DFT results

## LaRuSi₃ (#107)
r²SCAN results
absorptive part of the interband relative permittivity at 3 eV: 13
absorptive part of the interband relative permittivity at 5 eV: 11

## Sc₄Ru₅Al (#123)
r²SCAN results
absorptive part of the interband relative permittivity at 3 eV: 12
absorptive part of the interband relative permittivity at 5 eV: 13

## La₈Cu₂Al (#12)
r²SCAN results
absorptive part of the interband relative permittivity at 3 eV: 8.8
absorptive part of the interband relative permittivity at 5 eV: 4.5

## MgPd₅Cu₂ (#139)
r²SCAN results
absorptive part of the interband relative permittivity at 0.5 eV: 53
absorptive part of the interband relative permittivity at 0.75 eV: 33
absorptive part of the interband relative permittivity at 1 eV: 28
absorptive part of the interband relative permittivity at 1.25 eV: 24
absorptive part of the interband relative permittivity at 1.5 eV: 21
absorptive part of the interband relative permittivity at 2 eV: 14